DFT results

MoO₂Cl₂ (space group Cc); r2SCAN with independent particles and HSE06's gap, at 589 nm; birefringence at 589 nm, if that lies below the direct gap: 0.371; refractive index at 589 nm, if that lies below the direct gap: 2.26
Y₄Si₃H₄Br₄F₁₀ (space group P-1); r2SCAN with independent particles and HSE06's gap, at 589 nm; birefringence at 589 nm, if that lies below the direct gap: 0.355; refractive index at 589 nm, if that lies below the direct gap: 1.87
NbHg₂SbO₆ (space group C2); r2SCAN with independent particles and HSE06's gap, at 589 nm; birefringence at 589 nm, if that lies below the direct gap: 0.392; refractive index at 589 nm, if that lies below the direct gap: 2.15
Al₆Au₅HgMg₁₁LiO₂₄ (space group P-1); r2SCAN with independent particles and HSE06's gap, at 589 nm; birefringence at 589 nm, if that lies below the direct gap: 0.460; refractive index at 589 nm, if that lies below the direct gap: 2.42